Calculated properties

crystal; symmetry; case; theory; remark; E_surf [J m⁻²]
Au2S3 (gold trisulfide); C2; (001) surface; r2SCAN+rVV10; -; 0.17
tantalum vanadium carbide Ta2V2C3; C2/m; (31-1) surface; r2SCAN meta-GGA; -; 2.09
TbB2C2; P4/mbm; (112) surface; r2SCAN meta-GGA; -; 1.92
Sr4Bi2O; I4mm; (103) surface; r2SCAN+rVV10; may be polar; 0.82
Cd4TeS3; I-42m; (001) surface; r2SCAN+rVV10; -; 0.62
MgGa2GeN4; Pmn2_1; (120) surface; r2SCAN meta-GGA; -; 1.87
CaFe2O4-type BaGd2O4; -; (302) surface; r2SCAN meta-GGA; -; 1.04
Tb5AsSe5; C2/m; (101) surface; r2SCAN+rVV10; -; 0.76
scandium niobium oxide ScNb3O9; P2_1/m; (100) surface; r2SCAN meta-GGA; -; 0.47
radium strontium titanium oxide RaSrTi2O6; P4/mmm; (210) surface; r2SCAN meta-GGA; perhaps lowered by a distortion; 0.90
CuAlTeS; Cc; (11-1) surface; r2SCAN+rVV10; -; 0.61
CdIn2GeN4; I-42m; (102) surface; r2SCAN meta-GGA; -; 1.62
Ca7SiN6; Pbcn; (100) surface; r2SCAN meta-GGA; -; 1.17
cesium gallium oxide CsGaO2; Fd-3m; (111) surface; r2SCAN meta-GGA; -; 0.72
ScSbTe3; Pnma; (001) surface; r2SCAN+rVV10; -; 0.18
Y2O2Se (yttrium oxyselenide); I4/mmm; (105) surface; r2SCAN+rVV10; -; 1.11